DFT results

Crystal & Case & Method & Remark & Result \\
\hline
BCl$_{3}$ on the SrO-terminated, hydroxylated tetragonal SrTiO$_{3}$(001) surface (3.3 nm⁻² OH bridging two Sr atoms, 3.3 nm⁻² lattice OH) & adsorbed without dissociation, 0.83/nm² & ωB97M-V//r2SCAN+rVV10 & not checked against measurements; the real surface's reconstruction is left out; the surface is metastable, as it has a lower form; at best metastable, as a reacted form is lower in r2SCAN+rVV10; a bond of the surface opens & adsorption energy, negative when adsorption is favourable -3.32 eV \\
an N vacancy near the interface of Si2N2O on Si(001) & 0.4 Å into the amorphous Si2N2O from interface 1, at a site bonded to 3 Si & HSE06 & one site in one model; this method missed its lab check & Fermi-contact term A$_{iso}$ for Si-29, atom of highest spin density, q = 0 -919.9 MHz \\
In$_{2}$O$_{3}$ (amorphous) & In atom (bonded to 5 O; 3.57 Å from the defect) at two interstitial H from a split H2 (charge 0; as one H on metal and a hydroxyl; the metals nearest to either H are In at 1.7 Å, In at 2.7 Å, In at 2.8 Å, In at 2.9 Å and In at 3.2 Å) & r²SCAN & such values missed their lab check, which had only other elements; a learned potential made the glass; includes a lasting rearrangement of the glass & ¹¹⁵In C_Q 198 MHz; EFG asymmetry parameter η 0.64 \\
In_2 cluster supported on a MoSe$_{2}$ monolayer & putative global minimum, unreacted with the surface & r2SCAN+rVV10 & this method missed its lab check & energy per atom to break the cluster up completely into isolated adatoms on the surface 0.15 eV; reaction energy for cluster(N) → cluster(N−1) + isolated adatom, all adsorbed 0.31 eV; cluster binding energy per atom with respect to atoms in vacuum (> 0 if bound) 1.37 eV \\
rhombohedral BTO & Sb-on-Ti substitution (Sb$_{\mathrm{Ti}}$) & DD-RSH-CAM & this charge state isn't settled & r$_{min}$(Sb–O), charge state q = +1 1.97 Å; Sb off-site displacement, q = +1 0.18 Å; r$_{min}$(Sb–O), charge state q = 0 1.96 Å; Sb off-site displacement, q = 0 0.19 Å; r$_{min}$(Sb–O), charge state q = -1 2.02 Å; Sb off-site displacement, q = -1 0.19 Å \\
hawleyite (cadmium sulphide) & Au at an interstitial site (Au$_{\mathrm{i}}$) & DD-RSH-CAM & a lower state may be missing; this method missed its lab check & most positive thermodynamically stable charge state 1 e; lowest stable charge state q 0.00 e \\
baddeleyite-type hafnia & vacancy–vacancy defect pair (V$_{\mathrm{Hf}}$–V$_{\mathrm{O}}$), on O bonded to 3 Hf at 2.08 Å on average, magnetization 0 μB per cell at charge -2 and 1 μB per cell at charge -3, not the lowest-energy form at charge -2 & HSE06 & the host also self-traps holes; such values missed their lab check & FWHM at 0 K of the luminescence from hole capture by a centre of charge -3 0.51 eV \\
α-cristobalite SiO2(101) with 4.9 single silanols per nm² & reaction O-GaEt2* + N2H4 → O-GaEt(NHNH2)* + C2H6 (co-reactant's ligand exchange; following O-H* + GaEt3 → O-GaEt2* + C2H6; the grafted Ga is bonded to one O and one OH of the surface), 1.63 nm² cell & r2SCAN+rVV10 & this method missed its lab check on barriers & E$_{a}$ (from the adsorbed state) 1.14 eV; energy of the activated complex with the isolated reactants taken as zero -0.04 eV; E$_{a}$,rev (from adsorbed products) 0.94 eV \\